Simulation summary

Crystal  Space group  System  Theory  Remark  Result
α-PbO2 phase of TiO2 with 2 dysprosium in place of titanium and 1 oxygen vacancy per 12 formula units  -  most stable arrangement identified, cell fully relaxed at 0 GPa  PBEsol  the same calculation in r2SCAN+rVV10 missed its lab check; the rutile cell is partly reconstructed; the rutile cell can't hold a distortion that may lower it; the α-PbO2-type cell is partly reconstructed; these methods wrongly put other TiO2 phases below rutile; the α-PbO2-type cell's phonons weren't tested  E_rel (rutile reference) -75.2 meV per formula unit
NiAl3  #62  0.2 at.% Al-rich  r2SCAN + transition-state theory with r2SCAN vibrations  this method missed its lab check on diffusion in compounds; leaves out a mechanism that could be faster; a lower path may exist  Ea(Df.u., ∥ c, 300 °C) for net transport of whole formula units, non-tracer 2.70 eV; base-10 logarithm of the formula-unit diffusion coefficient for net, non-tracer transport parallel to c, in cm²/s, at 100 °C -38.1; base-10 logarithm of the formula-unit diffusion coefficient for net, non-tracer transport parallel to c, in cm²/s, at 300 °C -25.4; base-10 logarithm of the formula-unit diffusion coefficient for net, non-tracer transport parallel to c, in cm²/s, at 400 °C -21.9; D0 for net transport of whole formula units (not tracer), ∥ c 0.02 cm²/s; c-axis activation volume for net diffusive transport of whole formula units (not tracer diffusion) 0.51 atomic volumes
the third transition state in the aqueous cleavage of the Si-O bond of Si(OH)F2-OSiH3 (a cluster model of SiO2) by HF2⁻  -  4 further explicit waters, etchant at 1 mol/L, associative path; at this point: H transfer  B3LYP-D4/C-PCM  -  length of the Si–O bond to the leaving group 1.865 angstrom; magnitude of the imaginary frequency ν‡ 511 1/cm
SiO2 with an amorphous structure  -  reaction Si-O + HCl → Si-Cl + H-O of one molecule with one Si-O bond, a single typical 1.62 Å bond between the attacked Si (bound to 4 O) and the leaving O (bound to 2 Si, bond angle 142°)  r2SCAN+rVV10  a learned potential made the glass  ZPE correction to the energy of the reactant complex (relative to the isolated molecule and pristine glass) 0.06 eV; zero-point energy correction to the transition-state energy relative to the free gas and the empty glass 0.09 eV; ZPE correction to the reaction energy (from the gas-phase molecule and pristine glass) 0.14 eV
LiIrAl2  Fm-3m  -  r²SCAN  not checked against measurements  squared intraband plasma frequency in energy units, ħ²ω_p² 52.6 eV²
Si32P4O74 model of phosphosilicate glass with one phosphorus atom per eight silicon atoms  -  reaction Si-O + H2O → Si-OH + H-O of one molecule with one Si-O bond, a single typical 1.62 Å bond between the attacked Si (bound to 4 O) and the leaving O (bound to 2 Si, bond angle 148°)  rev-vdW-DF2 on r2SCAN+rVV10 geometries  the same calculation in r2SCAN+rVV10 missed its lab check on reaction energies; the glass is a bond-switching model  energy of reaction from the separated gas molecule and glass, negative when energetically favored 0.46 eV
Si2ON2  Cmc21  B on O's site  r2SCAN with HSE06 band edges  such peaks were too low in GaN  luminescence band maximum for radiative capture of a hole by the defect with charge -1 2.71 eV
wurtzite beryllium oxide  -  substitutional antimony on the beryllium site (Sb_{Be})  r2SCAN with HSE06 band edges  -  q_max (stable charge states) 3 e; lowest stable defect charge state -5 e
bare copper(111)  -  methoxo(methyl)bis(methylcyclopentadienyl)hafnium adsorbed on a full inhibitor layer of acetic acid (bound by AcOH → C2H3O2* + ½ H2; 6.7 per nm²), less one molecule per cell,, 1.48 nm² supercell  transition-state theory on optB88-vdW//r2SCAN+rVV10  not checked against measurements; the inhibitors move aside, over an unknown barrier; with estimated vibrations  Arrhenius activation energy of molecular desorption at 250 °C 0.78 eV; log10[k_des,mol (s⁻¹)] at 150 °C 9.4; log10[k_des,mol (s⁻¹)] at 250 °C 11.2; log10[k_des,mol (s⁻¹)] at 350 °C 12.4
free-standing (100) slab of tetragonal (P42/nmc) ZrO2 with 8 cation layers  -  ε∥ = -3% (biaxial), both faces clean, (hkl) in the 3.6 × 3.6 × 5.2 Å setting  HSE06 on r2SCAN+rVV10 geometries  not checked against measurements  excess energy of the equally strained parent bulk over the zero-strain bulk monoclinic polymorph (P21/c) 150.0 meV per cation
a-SiOCN containing 11 at.% H (Si40O40N18C10H14 cell)  -  reaction Si-O + H2O → Si-OH + H-O of one molecule with one Si-O bond, single site chosen for a low-energy transition state: bond length 1.68 Å, Si under attack with 2 O and 2 C neighbors, departing O with 2 Si neighbors and a bond angle of 133°  r2SCAN on r2SCAN+rVV10 geometries  not checked against measurements; the glass is a bond-switching model  energy of the pre-reaction complex relative to the gas-phase molecule and the bare glass -0.09 eV
added Cu atom in a-HfAl2O5  -  mean over the most stable site of each cell  r²SCAN  not checked against measurements; a learned potential made the glass; a charge between them is left out, as it didn't stay on the guest  (+1/-1) charge transition level above the VBM 3.58 eV
bare WC(0001), ending in W versus methylated amorphous SiO2 (a model of SiOCH), with 2.8 Si-CH3 and 1.4 OH per nm²  -  initial uptake of bis(ethylcyclopentadienyl)ruthenium after the inhibitor aniline (100 Pa; a layer with a one-molecule gap in each cell wherever it stays), under 10 Pa of precursor  transition-state theory on optB88-vdW//r2SCAN+rVV10 (no better than guessing on published processes)  r2SCAN+rVV10 missed its lab check on sticking probabilities; first steps on ideal surfaces, not a film's selectivity; one patch of a glass that a learned potential made; the slab may have a lower form; this approach missed its lab check on selectivity; uptake on SiOCH is rough; uptake on WC(0001) may be too high  log10(rate on WC(0001) / rate on SiOCH) at 250 °C 14.7; log10(rate on WC(0001) / rate on SiOCH) at 350 °C 12.4
perovskite SrTiO3:Ba (1 Ba_Sr per 4 f.u.)  -  (001) epilayer, in-plane strain ε∥ = 0%, space group Pm, pseudocubic a ≤ b  PBEsol on r2SCAN+rVV10 geometries  this method missed its lab check; for one orientation of the dopants  a-axis high-frequency permittivity ε∞ 6.19; high-frequency dielectric constant along b 6.19; clamped-ion dielectric constant in the c direction 6.24
CH3CCH adsorbed on the Rh (111) facet  -  -  RPBE//rev-vdW-DF2  the same calculation in rev-vdW-DF2 missed its lab check on binding energies  harmonic Gibbs free energy of adsorption at 10 Pa and 200 °C -0.57 eV; harmonic Gibbs free energy of adsorption at 10 Pa and 300 °C -0.31 eV; harmonic Gibbs free energy of adsorption at 10 Pa and 400 °C -0.05 eV
bare W(110)  -  methoxo(methyl)bis(methylcyclopentadienyl)hafnium adsorbed on a full inhibitor layer of butylphosphonic acid (bound by BuPO3H2 → PC4H10O3* + ½ H2; 5.4 per nm²), 1.48 nm² cell, gas at 10 Pa  transition-state theory on r2SCAN+rVV10  not checked against measurements; with estimated vibrations  log10 of the equilibrium fractional coverage by the intact molecule at 250 °C, ignoring reactions -9.8